Computed values

compound, symmetry, case, method, surface energy [J/m²]
SnTe2, P-3m1, (01-11) surface, r2SCAN, 0.2
Cd2SeS, P3m1, (10-10) surface, r²SCAN+rVV10, 0.5